Calculated properties

With r²SCAN+rVV10, we obtain for the reaction SiHSiH3(g) + H* → SiH2(SiH3)* (insertion in a surface bond) at a surface Sn atom next to Ge on H-passivated Ge(001)-(2×1) (2.56 nm² cell) (remark: a structure isn't fully relaxed) a zero-point correction to the reaction energy (from the separated reactants to the product) of 0.14 eV.